DFT results

compound & theory & remark & result \\
\hline
non-crystalline Ge$_{30}$Se$_{42}$Te$_{28}$ & r²SCAN+rVV10 & a learned potential made the glass; this method failed its lab check; its conductivities tend to be low & κ$_{AF}$ at 600 K 0.132 W/(m K) \\
non-crystalline As$_{16}$S$_{84}$ & r²SCAN+rVV10 & a learned potential made the glass; this method failed its lab check; its conductivities tend to be low & κ$_{AF}$ at 100 K 0.142 W/(m K); κ$_{AF}$ at 150 K 0.153 W/(m K); κ$_{AF}$ at 200 K 0.157 W/(m K); κ$_{AF}$ at 250 K 0.160 W/(m K); κ$_{AF}$ at 400 K 0.163 W/(m K); κ$_{AF}$ at 500 K 0.163 W/(m K) \\
non-crystalline Ge$_{48}$Se$_{16}$Sn$_{13}$Te$_{23}$ & r²SCAN+rVV10 & a learned potential made the glass; this method failed its lab check; its conductivities tend to be low & κ$_{AF}$ at 100 K 0.177 W/(m K); κ$_{AF}$ at 150 K 0.189 W/(m K); κ$_{AF}$ at 200 K 0.193 W/(m K); κ$_{AF}$ at 250 K 0.195 W/(m K); κ$_{AF}$ at 400 K 0.198 W/(m K); κ$_{AF}$ at 500 K 0.198 W/(m K) \\
amorphous Si39Se50Te11 & r²SCAN+rVV10 & a learned potential made the glass; this method failed its lab check; its conductivities tend to be low & κ$_{AF}$ at 600 K 0.163 W/(m K) \\
amorphous In13Ge10Se61Te16 & r²SCAN+rVV10 & a learned potential made the glass; this method failed its lab check; its conductivities tend to be low & κ$_{AF}$ at 100 K 0.133 W/(m K); κ$_{AF}$ at 150 K 0.140 W/(m K); κ$_{AF}$ at 200 K 0.142 W/(m K); κ$_{AF}$ at 250 K 0.144 W/(m K); κ$_{AF}$ at 400 K 0.145 W/(m K); κ$_{AF}$ at 500 K 0.146 W/(m K) \\
non-crystalline Sn$_{0.53}$Zn$_{0.3}$In$_{0.17}$O$_{1.615}$ & r²SCAN+rVV10 & a learned potential made the glass; this method failed its lab check; its conductivities tend to be low & κ$_{AF}$ at 600 K 0.909 W/(m K) \\
non-crystalline HfO$_2$-La$_2$O$_3$-SrO-SiO$_2$ (13 mol% La$_2$O$_3$, 12.4 mol% SrO and 10.2 mol% SiO$_2$, balance HfO$_2$) & r²SCAN+rVV10 & a learned potential made the glass; this method failed its lab check; its conductivities tend to be low & κ$_{AF}$ at 600 K 0.814 W/(m K) \\
amorphous Ta52Ga35Nb13 oxide & r²SCAN+rVV10 & a learned potential made the glass; this method failed its lab check; its conductivities tend to be low & κ$_{AF}$ at 600 K 0.807 W/(m K) \\
non-crystalline Si$_{0.69}$Y$_{0.31}$O$_x$N$_y$ (N/(N+O) = 0.2) & r²SCAN+rVV10 & a learned potential made the glass; this method failed its lab check; its conductivities tend to be low & κ$_{AF}$ at 100 K 0.404 W/(m K); κ$_{AF}$ at 150 K 0.561 W/(m K); κ$_{AF}$ at 200 K 0.672 W/(m K); κ$_{AF}$ at 250 K 0.752 W/(m K); κ$_{AF}$ at 400 K 0.894 W/(m K); κ$_{AF}$ at 500 K 0.945 W/(m K) \\
non-crystalline (SiO$_2$)$_{0.705}$(CaO)$_{0.104}$(Na$_2$O)$_{0.132}$(MgO)$_{0.059}$ & r²SCAN+rVV10 & a learned potential made the glass; this method failed its lab check; its conductivities tend to be low & κ$_{AF}$ at 600 K 0.963 W/(m K) \\
amorphous Ta37Hf36Sc27 oxide & r²SCAN+rVV10 & a learned potential made the glass; this method failed its lab check; its conductivities tend to be low & κ$_{AF}$ at 100 K 0.371 W/(m K); κ$_{AF}$ at 150 K 0.520 W/(m K); κ$_{AF}$ at 200 K 0.634 W/(m K); κ$_{AF}$ at 250 K 0.718 W/(m K); κ$_{AF}$ at 400 K 0.858 W/(m K); κ$_{AF}$ at 500 K 0.902 W/(m K) \\
non-crystalline Si$_{0.43}$N$_{0.27}$H$_{0.21}$C$_{0.09}$ (2.401 g/cm3) & r²SCAN+rVV10 & a learned potential made the glass; this method failed its lab check; its conductivities tend to be low & κ$_{AF}$ at 600 K 1.02 W/(m K) \\
non-crystalline Ta$_{0.8}$Bi$_{0.2}$O$_{2.3}$ & r²SCAN+rVV10 & a learned potential made the glass; this method failed its lab check; its conductivities tend to be low & κ$_{AF}$ at 600 K 0.746 W/(m K) \\
non-crystalline Sn$_{0.56}$Zn$_{0.23}$In$_{0.21}$O$_{1.665}$ & r²SCAN+rVV10 & a learned potential made the glass; this method failed its lab check; its conductivities tend to be low & κ$_{AF}$ at 600 K 0.889 W/(m K) \\
non-crystalline Ta$_2$O$_5$-HfO$_2$-GeO$_2$-SiO$_2$ (24.6 mol% HfO$_2$, 15.9 mol% GeO$_2$ and 14.5 mol% SiO$_2$, balance Ta$_2$O$_5$) & r²SCAN+rVV10 & a learned potential made the glass; this method failed its lab check; its conductivities tend to be low & κ$_{AF}$ at 100 K 0.336 W/(m K); κ$_{AF}$ at 150 K 0.444 W/(m K); κ$_{AF}$ at 200 K 0.523 W/(m K); κ$_{AF}$ at 250 K 0.582 W/(m K); κ$_{AF}$ at 400 K 0.687 W/(m K); κ$_{AF}$ at 500 K 0.724 W/(m K) \\
non-crystalline Si$_{0.95}$H$_{0.05}$ (2.243 g/cm3) & r²SCAN+rVV10 & a learned potential made the glass; this method failed its lab check; its conductivities tend to be low & κ$_{AF}$ at 600 K 0.802 W/(m K) \\
amorphous In50Mg30W20 oxide & r²SCAN+rVV10 & a learned potential made the glass; this method failed its lab check; its conductivities tend to be low & κ$_{AF}$ at 100 K 0.376 W/(m K); κ$_{AF}$ at 150 K 0.504 W/(m K); κ$_{AF}$ at 200 K 0.593 W/(m K); κ$_{AF}$ at 250 K 0.654 W/(m K); κ$_{AF}$ at 400 K 0.749 W/(m K); κ$_{AF}$ at 500 K 0.778 W/(m K) \\
non-crystalline Ta$_2$O$_5$-TiO$_2$-TeO$_2$ (21.2 mol% Ta$_2$O$_5$ and 8.5 mol% TiO$_2$, balance TeO$_2$) & r²SCAN+rVV10 & a learned potential made the glass; this method failed its lab check; its conductivities tend to be low & κ$_{AF}$ at 600 K 0.642 W/(m K) \\
amorphous Si85Sr15 oxide & r²SCAN+rVV10 & a learned potential made the glass; this method failed its lab check; its conductivities tend to be low & κ$_{AF}$ at 100 K 0.405 W/(m K); κ$_{AF}$ at 150 K 0.553 W/(m K); κ$_{AF}$ at 200 K 0.657 W/(m K); κ$_{AF}$ at 250 K 0.734 W/(m K); κ$_{AF}$ at 400 K 0.874 W/(m K); κ$_{AF}$ at 500 K 0.926 W/(m K) \\
amorphous Si61Ca20La19 oxide & r²SCAN+rVV10 & a learned potential made the glass; this method failed its lab check; its conductivities tend to be low & κ$_{AF}$ at 600 K 0.824 W/(m K) \\
non-crystalline Sb$_{32}$Se$_{18}$Te$_{50}$ & r²SCAN+rVV10 & a learned potential made the glass; this method failed its lab check; its conductivities tend to be low & κ$_{AF}$ at 600 K 0.161 W/(m K) \\
non-crystalline As$_{20}$Ge$_{15}$Se$_{45}$Te$_{20}$ & r²SCAN+rVV10 & a learned potential made the glass; this method failed its lab check; its conductivities tend to be low & κ$_{AF}$ at 600 K 0.131 W/(m K) \\
non-crystalline Sb$_{41}$Se$_{28}$Te$_{31}$ & r²SCAN+rVV10 & a learned potential made the glass; this method failed its lab check; its conductivities tend to be low & κ$_{AF}$ at 600 K 0.178 W/(m K) \\
non-crystalline As$_{19}$S$_{44}$Se$_{37}$ & r²SCAN+rVV10 & a learned potential made the glass; this method failed its lab check; its conductivities tend to be low & κ$_{AF}$ at 100 K 0.122 W/(m K); κ$_{AF}$ at 150 K 0.128 W/(m K); κ$_{AF}$ at 200 K 0.130 W/(m K); κ$_{AF}$ at 250 K 0.132 W/(m K); κ$_{AF}$ at 400 K 0.133 W/(m K); κ$_{AF}$ at 500 K 0.134 W/(m K) \\
non-crystalline SiO$_2$-P$_2$O$_5$-K$_2$O (20 mol% P$_2$O$_5$ and 13.3 mol% K$_2$O, balance SiO$_2$) & r²SCAN+rVV10 & a learned potential made the glass; this method failed its lab check; its conductivities tend to be low & κ$_{AF}$ at 600 K 0.737 W/(m K) \\
non-crystalline Si$_{0.85}$Al$_{0.09}$Sr$_{0.06}$O$_{1.895}$ & r²SCAN+rVV10 & a learned potential made the glass; this method failed its lab check; its conductivities tend to be low & κ$_{AF}$ at 600 K 1.09 W/(m K) \\
non-crystalline Al$_2$O$_3$-B$_2$O$_3$-SiO$_2$ (37.4 mol% SiO$_2$ and 20.3 mol% B$_2$O$_3$, balance Al$_2$O$_3$) & r²SCAN+rVV10 & a learned potential made the glass; this method failed its lab check; its conductivities tend to be low & κ$_{AF}$ at 600 K 1.14 W/(m K) \\
amorphous Hf51Al26Ti23 oxide & r²SCAN+rVV10 & a learned potential made the glass; this method failed its lab check; its conductivities tend to be low & κ$_{AF}$ at 100 K 0.381 W/(m K); κ$_{AF}$ at 150 K 0.555 W/(m K); κ$_{AF}$ at 200 K 0.692 W/(m K); κ$_{AF}$ at 250 K 0.795 W/(m K); κ$_{AF}$ at 400 K 0.970 W/(m K); κ$_{AF}$ at 500 K 1.03 W/(m K) \\
amorphous Al67La33 oxide & r²SCAN+rVV10 & a learned potential made the glass; this method failed its lab check; its conductivities tend to be low & κ$_{AF}$ at 600 K 1.06 W/(m K) \\
non-crystalline (SiO$_2$)$_{0.667}$(PbO)$_{0.333}$ & r²SCAN+rVV10 & a learned potential made the glass; this method failed its lab check; its conductivities tend to be low & κ$_{AF}$ at 100 K 0.275 W/(m K); κ$_{AF}$ at 150 K 0.367 W/(m K); κ$_{AF}$ at 200 K 0.434 W/(m K); κ$_{AF}$ at 250 K 0.482 W/(m K); κ$_{AF}$ at 400 K 0.571 W/(m K); κ$_{AF}$ at 500 K 0.604 W/(m K) \\
amorphous Si74C26 at 2.487 g/cm³ & r²SCAN+rVV10 & a learned potential made the glass; this method failed its lab check; its conductivities tend to be low & κ$_{AF}$ at 100 K 0.408 W/(m K); κ$_{AF}$ at 150 K 0.584 W/(m K); κ$_{AF}$ at 200 K 0.694 W/(m K); κ$_{AF}$ at 250 K 0.762 W/(m K); κ$_{AF}$ at 400 K 0.855 W/(m K); κ$_{AF}$ at 500 K 0.881 W/(m K) \\
non-crystalline Zr$_{0.9}$Al$_{0.1}$O$_{1.95}$ & r²SCAN+rVV10 & a learned potential made the glass; this method failed its lab check; its conductivities tend to be low & κ$_{AF}$ at 100 K 0.490 W/(m K); κ$_{AF}$ at 150 K 0.704 W/(m K); κ$_{AF}$ at 200 K 0.857 W/(m K); κ$_{AF}$ at 250 K 0.965 W/(m K); κ$_{AF}$ at 400 K 1.13 W/(m K); κ$_{AF}$ at 500 K 1.18 W/(m K) \\